{"compound": "180° polarization domain wall on the (100) plane of orthorhombic HfO2 (space group No. 29, Pca2_1)", "system": "with the tetragonal pattern kept and the polar layers shifted by half a cell, at -1% biaxial strain across the polar axis", "method": "r²SCAN", "remark": "not checked against measurements", "ΔP across the wall (O staying in its cation tetrahedron) [μC cm⁻²]": 110.9}
{"compound": "180° polarization domain wall on the (110) plane of orthorhombic Hf0.5Zr0.5O2 (space group No. 29, Pca2_1)", "system": "with the tetragonal pattern kept and the polar layers shifted by half a cell, cations ordered in planes that alternate along b", "method": "r²SCAN+rVV10", "remark": "not checked against measurements", "ΔP across the wall (O staying in its cation tetrahedron) [μC cm⁻²]": 108.1, "interfacial expansion normal to the DW [pm]": 8}
{"compound": "180° polarization domain wall on the (010) plane of orthorhombic ZrO2 (space group No. 29, Pca2_1)", "system": "with the tetragonal pattern reversed and the polar layers shifted by half a cell, strained across the polar axis by 0% along a and -1.5% along b", "method": "PBEsol", "remark": "not checked against measurements", "ΔP across the wall (O staying in its cation tetrahedron) [μC cm⁻²]": 114.6}
{"compound": "w-CuI with a 180° domain wall on (10-10)", "system": "the zigzag inversion boundary IDB*", "method": "r²SCAN+rVV10", "remark": "not checked against measurements", "ΔP across the domain wall [μC cm⁻²]": 53.3}